DFT results

Ti4HfRu (P4/mmm)
functional: TM
volume: 16.9 Å³ per atom

Ca3ZnN2O (P4/mmm)
functional: PBEsol
volume: 15.0 Å³ per atom

Al2O3 (R3m), +2.4% biaxial strain in the (10-10) plane, other dimensions held
functional: HSE06
mean distance to the nearest neighbour: 1.879 Å
shortest distance from O to its first shell of neighbours: 1.752 Å
longest distance from O to its first shell of neighbours: 2.028 Å

Pd2AuSn2 (P3m1), at 3 GPa
functional: HSE06
lowest optical phonon at the zone centre (negative if imaginary): 55.44 cm⁻¹

Ta4WMoCu2 (Amm2)
functional: r²SCAN
electron-phonon coupling constant λ: 0.489
electrons' mean free path at 300 K: 4.025 nm

Hf4AgZn (P4/mmm)
functional: r²SCAN
density of states within about 0.2 eV of the Fermi level: 0.523 states/eV per atom
Drude plasma energy (mean over directions): 3.189 eV
Drude plasma energy (in the basal plane): 3.470 eV
Drude plasma energy (along c): 2.535 eV
resistivity times mean free path, ρλ (mean over directions): 20.62 10⁻¹⁶ Ω m²
resistivity times mean free path, ρλ (in the basal plane): 17.98 10⁻¹⁶ Ω m²

Co2Ga3 (P-3m1)
functional: SevenNet-l3i5 (machine-learned potential)
elastic constant C44: 49.13 GPa
Poisson's ratio (Hill average): 0.329
longitudinal speed of sound in a polycrystal: 5.234 km/s
transverse speed of sound in a polycrystal: 2.643 km/s
elastic Debye temperature: 366.7 K

TaTi3C2 (P-3m1)
functional: PBEsol
formation energy: -0.66 eV per atom